Calculated properties

* Be in P6_3/mmc, at 1.5 GPa: DFT (PBE) density of electronic states g(E) within roughly 0.2 eV on either side of the Fermi level 0.059 states/eV per atom